Computed values

BiIrSe in P2_13, Ir monovacancy | r2SCAN with HSE06 band edges (remark: further charges may be stable) | unpaired electrons (charge 0) 1 | unpaired electrons (charge -1) 2 | unpaired electrons (charge -2) 1 | unpaired electrons (charge -3) 0.00